Compound; Symmetry; System; Theory; Integrated spin magnetization in the atom's Voronoi volume [electrons]
monoclinic HfO2; P21/c; Sn on Hf's site next to W on Hf's site, charge -2, spin 1, about C1 symmetry, nucleus: Hf with 7 O at 2.06 to 2.26 Å, 3.39 Å from the atom with the most spin; PBEsol on HSE06 geometries; 0.009